First-principles data

WC run on PtCu4, slab model of the (001) surface, ~13 Å thick ({110} of the parent cubic lattice), outermost Cu replaced by Ni finished: calculated Eg = 0.00 eV
revPBE run on RuRh(11-20) surface [R-3m], 8.0 Å slab finished: calculated Eg = 0.00 eV
HSE06 run on rock-salt barium sulfide [Fm-3m] finished: calculated Eg = 3.08 eV; vs measured: band gap = 3.78 eV
r2SCAN run on Zn4SeS3 [Cm] finished: calculated Eg = 2.17 eV
HSE06@PBE run on SnGeBi4Te8 [C2/m] finished: calculated Eg = 0.69 eV
r2SCAN run on zinc-blende ZnS finished: calculated Eg = 2.80 eV; vs measured: band gap = 3.68 eV (zinc blende, direct, bulk)
LDA (VWN) run on IrCoSi2(1 0 0) surface [P21], 9.2 Å slab finished: calculated Eg = 0.00 eV
optB88-vdW run on Sc2In2AlN5 [R3m] finished: calculated Eg = 1.82 eV